When Y₆AsS₅ [#12] is calculated with r²SCAN, the elastic stiffness C11 is 160 GPa, the elastic stiffness C12 is 52.6 GPa, the elastic stiffness C13 is 74.0 GPa, the elastic stiffness C22 is 161 GPa, the elastic stiffness C23 is 74.4 GPa and the elastic stiffness C33 is 138 GPa.
We ran r²SCAN on NiRhSi [P4/nmm] and found that its elastic stiffness C11 is 280 GPa, its elastic stiffness C12 is 214 GPa, its elastic stiffness C13 is 193 GPa, its elastic stiffness C33 is 382 GPa, its elastic stiffness C44 is 93.2 GPa and its elastic stiffness C66 is 140 GPa.
We ran r2SCAN+rVV10 on LaYPSe [#160] and found that its elastic stiffness C11 is 144 GPa, its elastic stiffness C12 is 41.2 GPa, its elastic stiffness C13 is 60.1 GPa, its elastic stiffness C33 is 126 GPa, its elastic stiffness C44 is 67.6 GPa and its elastic stiffness C14 is 24.4 GPa.
When PdSbTe₄ [#10] is calculated with r2SCAN+rVV10, the elastic stiffness C44 is 26.7 GPa, the elastic stiffness C55 is 27.2 GPa, the elastic stiffness C66 is 13.9 GPa, the elastic stiffness C15 is 4.7 GPa, the elastic stiffness C25 is -16.2 GPa and the elastic stiffness C35 is 14.9 GPa.
We ran r²SCAN on the calcium zinc germanide Ca₂Zn₂Ge [#12] and found that its elastic stiffness C11 is 87.9 GPa, its elastic stiffness C12 is 30.9 GPa, its elastic stiffness C13 is 24.8 GPa, its elastic stiffness C22 is 92.8 GPa, its elastic stiffness C23 is 33.1 GPa and its elastic stiffness C33 is 81.7 GPa.
We ran r2SCAN+rVV10 on TcH₃C₂O₂Cl₂ [#2] and found that its elastic stiffness C45 is 0.7 GPa, its elastic stiffness C46 is 2.5 GPa and its elastic stiffness C56 is -1.5 GPa.
We ran r²SCAN on the Y-Co-Ga compound Y₃Co₄Ga₂ [#12] and found that its elastic stiffness C46 is 10.1 GPa.
We ran r²SCAN on the barium indium fluoride BaInF₅ [#15] and found that its elastic stiffness C44 is 24.2 GPa, its elastic stiffness C55 is 37.7 GPa, its elastic stiffness C66 is 9.7 GPa, its elastic stiffness C15 is 40.0 GPa, its elastic stiffness C25 is -15.2 GPa and its elastic stiffness C35 is -19.0 GPa.
When the Sr-Fe-Pd-Al compound SrFePdAl₅ [#44] is calculated with r²SCAN, the elastic stiffness C44 is 42.8 GPa, the elastic stiffness C55 is 48.6 GPa and the elastic stiffness C66 is 59.5 GPa.
When InAlP2 [P-4m2] is calculated with r²SCAN, the elastic stiffness C11 is 145 GPa, the elastic stiffness C12 is 33.6 GPa, the elastic stiffness C13 is 60.3 GPa, the elastic stiffness C33 is 114 GPa, the elastic stiffness C44 is 54.1 GPa and the elastic stiffness C66 is 28.4 GPa.
When formic acid (CH₂O₂) [#33] is calculated with r2SCAN+rVV10, the elastic stiffness C44 is 14.1 GPa, the elastic stiffness C55 is 6.0 GPa and the elastic stiffness C66 is 3.7 GPa.
When MnFe3Sb2(PO4)6 [P1] is calculated with r2SCAN+U, the elastic stiffness C24 is -7.9 GPa, the elastic stiffness C25 is -6.5 GPa, the elastic stiffness C26 is 5.7 GPa, the elastic stiffness C34 is -23.0 GPa, the elastic stiffness C35 is 4.7 GPa and the elastic stiffness C36 is -2.2 GPa.
We ran r²SCAN on the neodymium nickel gallium sulfide Nd₃NiGaS₇ [#173] and found that its elastic stiffness C11 is 106 GPa, its elastic stiffness C12 is 32.8 GPa, its elastic stiffness C13 is 49.9 GPa, its elastic stiffness C33 is 88.3 GPa and its elastic stiffness C44 is 37.0 GPa.
When the Ag-Zn-Ga compound Ag₅Zn₂Ga₂ [#2] is calculated with r²SCAN, the elastic stiffness C44 is 23.6 GPa, the elastic stiffness C55 is 18.2 GPa, the elastic stiffness C66 is 14.0 GPa, the elastic stiffness C14 is -7.0 GPa, the elastic stiffness C15 is 5.0 GPa and the elastic stiffness C16 is 13.5 GPa.
We ran r2SCAN+rVV10 on RuBrF₃ [#65] and found that its elastic stiffness C44 is 14.1 GPa, its elastic stiffness C55 is 10.6 GPa and its elastic stiffness C66 is 10.6 GPa.
When Ba3Sr4Ca5 [P-1] is calculated with r²SCAN, the elastic stiffness C24 is 0.5 GPa, the elastic stiffness C25 is -1.0 GPa, the elastic stiffness C26 is -1.2 GPa, the elastic stiffness C34 is -1.0 GPa, the elastic stiffness C35 is 0.2 GPa and the elastic stiffness C36 is 0.5 GPa.
When the magnesium iron iridium boride Mg₂FeIr₅B₂ [#127] is calculated with r²SCAN, the elastic stiffness C11 is 375 GPa, the elastic stiffness C12 is 174 GPa, the elastic stiffness C13 is 147 GPa, the elastic stiffness C33 is 469 GPa, the elastic stiffness C44 is 123 GPa and the elastic stiffness C66 is 115 GPa.
We ran r²SCAN on Ca5Cu2Sn5 [Immm] and found that its elastic stiffness C11 is 113 GPa, its elastic stiffness C12 is 25.4 GPa, its elastic stiffness C13 is 31.9 GPa, its elastic stiffness C22 is 86.7 GPa, its elastic stiffness C23 is 32.2 GPa and its elastic stiffness C33 is 71.8 GPa.
When the scandium molybdenum sulfide ScMo₆S₈ [#148] is calculated with r²SCAN, the elastic stiffness C15 is 8.5 GPa.
We ran r2SCAN+rVV10 on CIPS (CIPS) and found that its elastic stiffness C44 is 8.9 GPa, its elastic stiffness C55 is 8.4 GPa, its elastic stiffness C66 is 41.0 GPa, its elastic stiffness C15 is -1.0 GPa, its elastic stiffness C25 is 1.6 GPa and its elastic stiffness C35 is -1.1 GPa.
We ran r²SCAN on Pd2AuZn [P4/mmm] and found that its elastic stiffness C11 is 203 GPa, its elastic stiffness C12 is 128 GPa, its elastic stiffness C13 is 155 GPa, its elastic stiffness C33 is 190 GPa, its elastic stiffness C44 is 79.8 GPa and its elastic stiffness C66 is 61.4 GPa.
We ran r2SCAN+U on the calcium manganese gallium oxide Ca₂MnGaO₅ [#46] and found that its elastic stiffness C44 is 64.8 GPa, its elastic stiffness C55 is 64.8 GPa and its elastic stiffness C66 is 73.0 GPa.
When the Y-Ni-Cu compound Y₂Ni₂Cu [#15] is calculated with r²SCAN, the elastic stiffness C46 is 7.0 GPa.
We ran r2SCAN+rVV10 on the magnesium mercury selenide Mg₂HgSe₃ [#9] and found that its elastic stiffness C44 is 13.2 GPa, its elastic stiffness C55 is 13.4 GPa, its elastic stiffness C66 is 18.2 GPa, its elastic stiffness C15 is 6.5 GPa, its elastic stiffness C25 is -6.9 GPa and its elastic stiffness C35 is -0.2 GPa.
We ran r²SCAN on Y₆SiSe₂S₃ [#12] and found that its elastic stiffness C11 is 150 GPa, its elastic stiffness C12 is 44.7 GPa, its elastic stiffness C13 is 60.9 GPa, its elastic stiffness C22 is 149 GPa, its elastic stiffness C23 is 61.3 GPa and its elastic stiffness C33 is 137 GPa.
We ran r²SCAN on the Y-Mn-Pd compound YMn₃Pd₁₂ [#123] and found that its elastic stiffness C11 is 194 GPa, its elastic stiffness C12 is 131 GPa, its elastic stiffness C13 is 135 GPa, its elastic stiffness C33 is 192 GPa, its elastic stiffness C44 is 78.7 GPa and its elastic stiffness C66 is 75.2 GPa.
We ran r²SCAN on the strontium copper tantalum oxide Sr₂CuTaO₆ [#12] and found that its elastic stiffness C11 is 160 GPa, its elastic stiffness C12 is 90.0 GPa, its elastic stiffness C13 is 68.2 GPa, its elastic stiffness C22 is 292 GPa, its elastic stiffness C23 is 107 GPa and its elastic stiffness C33 is 287 GPa.
We ran r²SCAN on Mn4Ni5Zn [P4/mmm] and found that its elastic stiffness C11 is 202 GPa, its elastic stiffness C12 is 148 GPa, its elastic stiffness C13 is 121 GPa, its elastic stiffness C33 is 211 GPa, its elastic stiffness C44 is 123 GPa and its elastic stiffness C66 is 128 GPa.
We ran r²SCAN on ScIrTe [F-43m] and found that its elastic stiffness C11 is 210 GPa, its elastic stiffness C12 is 94.4 GPa and its elastic stiffness C44 is 64.0 GPa.
When SrPt5Al2 [Immm] is calculated with r²SCAN, the elastic stiffness C11 is 199 GPa, the elastic stiffness C12 is 111 GPa, the elastic stiffness C13 is 105 GPa, the elastic stiffness C22 is 277 GPa, the elastic stiffness C23 is 111 GPa and the elastic stiffness C33 is 200 GPa.
When the strontium indium oxide Sr₃In₂O₆ [#139] is calculated with r²SCAN, the elastic stiffness C11 is 154 GPa, the elastic stiffness C12 is 122 GPa, the elastic stiffness C13 is 59.1 GPa, the elastic stiffness C33 is 173 GPa, the elastic stiffness C44 is 32.7 GPa and the elastic stiffness C66 is 72.0 GPa.
When the manganese chromium oxide Mn₅CrO₁₂ [#12] is calculated with r2SCAN+U+rVV10, the elastic stiffness C46 is -3.4 GPa.